Computed values

compound & space group & system & method & remark & result \\
\hline
TaW$_2$Mo$_3$ & Pm, #6 & -1.5% uniaxial strain along [100] & PBEsol & - & lattice parameter along the a axis 2.702 Å; b-axis lattice constant 4.486 Å; unit-cell parameter c 7.781 Å; calculated density 14.73 g cm⁻³; ⟨d$_{NN}$⟩ 2.698 Å; min. Mo–1NN distance 2.689 Å \\
W$_2$MoS$_6$ & P3m1, #156 & -1.5% biaxial strain in the (0001) plane & r2SCAN+D3(BJ) & - & calculated energy band gap 1.12 eV \\
ordered CdSe$_{0.4}$Te$_{0.6}$ & Cm, #8 & - & PBE & - & atomic volume 33.5 A^3/atom \\
B$_2$AlAsSb$_2$ & P3m1, #156 & - & PBEsol & - & c$_{33}$ 205.9 GPa; c$_{44}$ 49.97 GPa; ν$_{VRH}$ 0.221; empirically estimated Vickers hardness 9.272 GPa; longitudinal sound velocity v$_l$ (polycrystalline) 5.763 km s⁻¹; v$_t$ (polycrystal) 3.448 km s⁻¹ \\
SrGa$_2$ & P6/mmm, #191 & -4.5% uniaxial strain along [1-100] & r²SCAN & - & density of states within about 0.2 eV of the Fermi energy 0.375 states/eV per atom; avg. Fermi velocity v$_F$ 6.245 10⁵ m/s; σ (uniaxial, tension positive) -6.171 GPa \\
Mg$_2$Cd$_2$STe$_3$ & Pmm2, #25 & - & PET-OMat-S (machine-learned potential) & - & formation energy -0.74 eV per atom \\
Li2SrSnS4 & I-42m & at 1 GPa & PBEsol & doubtful & effective mass of electrons 0.71 mₑ \\
Zr$_2$HfO$_6$ & Immm, #71 & - & PBE & - & calculated energy band gap 3.46 eV \\
YScAlInN$_4$ & Cm, #8 & +2.4% uniaxial strain along [001] & PBE & - & energy relative to the unstrained structure 2.455 meV per atom; σ (uniaxial, tension positive) 2.768 GPa \\
TiSiO4 & P-6m2 & - & LDA & - & formation energy -3.15 eV per atom \\
TaNbC & P3m1, #156 & P3m1 order with 50% unlike pairs & PET-OMat-S (machine-learned potential) & - & atomic volume 14.1 A^3/atom \\
BAl$_3$AsSb$_3$ & R3m, #160 & - & PBE & - & calculated density 4.314 g cm⁻³; ⟨d$_{NN}$⟩ 2.476 Å; lattice parameter along the a axis 4.147 Å; unit-cell parameter c 41.24 Å; mean distance between the boron site and the 4 closest atoms 2.446 Å \\